At the PET-OMat-S (machine-learned potential) level, Fe4Ni3 (space group R3m) shows a volume of 11.2 Å³ per atom. According to DFT (PBEsol), a (11-20) thin film of RuAgCu2 (~8 Å thick) has a magnetic moment of 0.05 μB per atom.